SnPtS$_{3}$Se [P3m1], Bi$_{Se}$ defect, biaxially strained by -0.8% in the ordered crystal's own (0001) plane, 1 out of 4 by PBE+D3(BJ) → theoretical gap between filled and empty levels 0.000 eV
Mo$_{2}$SSe$_{2}$Te [P2$_{1}$/m] by PET-MAD-S 1.6+D3(BJ) (machine-learned potential) → energy of formation -0.71 eV per atom